Calculations on Na₂MgUS₄ (P2/m, monoclinic) with r2SCAN yield an energy above hull of 24 meV/atom, a cohesive energy of 4.33 eV/atom and a density of 4.17 g/cm³.
With r2SCAN shifted to the HSE06 gap, we obtain for LaZn₂PN₄ (I4̄2m, tetragonal) an onset of direct absorption at 1 per μm of 3.87 eV, a calculated onset above band gap of 0.66 eV, an onset of direct absorption at 10 per μm of 4.48 eV, a direct absorption at 589 nm of 0.00 per μm and an efficiency of an ideal solar cell 0.5 μm thick by direct absorption of 0.2 %.
With r2SCAN, we obtain for CoNi5Pt2 (C2/m) a calculated band gap of 0.0 eV.
Calculations on La₂Pd₃Zn₄Sn (P4̄m2, tetragonal) with r2SCAN yield a volume of 20 Å³ per atom.
With r2SCAN+rVV10, we obtain for RbHgSbCl₆ (P312, trigonal) an electrons per atom (filled shells, Sb 5p) of 1.9, an electrons per atom (filled shells, Cl 3p) of 5.5 and a band centre from the valence band top (filled shells, Cl 3p) of -2.19 eV.
Calculations on CsCrCl₃ (C2/c, monoclinic) with r2SCAN+U+rVV10 yield a gap slope with pressure of -64.6 meV/GPa, a calculated gap slope with log volume of 1.25 eV, a calculated least direct gap slope with log volume of 1.11 eV, a log moment slope with log volume of 0.09 and a hydrostatic bulk modulus of 19.4 GPa.
With r2SCAN, we obtain for Ba2SrNbO6 (P21/c) a formation energy of -2.9 eV per atom.
Calculations on Dy(HCO₂)₃ (R3m, rhombohedral) with r2SCAN yield a mean electron effective mass of 1.30 electron masses.
Calculations on ScCoRhGa (F4̄3m, cubic) with r2SCAN yield a mean Bader charge (Sc) of 1.52 e, a mean Bader charge (Co) of -0.43 e, a mean Bader charge (Rh) of -1.20 e and a mean Bader charge (Ga) of 0.11 e.
Calculations on TlSrLaCuO₅ (P4mm, tetragonal) with r2SCAN+U yield a net magnetic moment of 0.0 μB per atom.
With r2SCAN, we obtain for Ru₄Al₁₃ (C2/m, monoclinic) a resistivity times mean free path along worst axis of 56.2 ×10⁻¹⁶ Ω m².
Calculations on Ni₃Si (I4/mmm, tetragonal) with r2SCAN yield a field gradient Vzz (Si) of -0.33 ×10²¹ V/m² and a field gradient's asymmetry (Si) of 0.00.